DFT results

[MACE-MPA-0 (machine-learned potential)] intermetallic HfV8Mo2W (space group No. 156): atomic volume = 14.7 Å³ per atom
[r²SCAN] CsBrF2 (space group No. 166): atomic volume = 31.0 Å³ per atom
[rev-vdW-DF2] InAlCl6 (space group C2), +1.5% uniaxial strain along [100]: atomic volume = 24.5 Å³ per atom
[GGA-PBEsol] CaBi2O4 (calcium bismuth oxide) (space group No. 227): atomic volume = 17.3 Å³ per atom